Simulation summary

At the DFT-HSE06 level, LaScZr2P4 [P2/m] (SL with (m, n) = (1, 1)) (remark: doubtful: it includes the strain energy of another functional's geometry) shows a ΔEf of -1.6 eV atom⁻¹.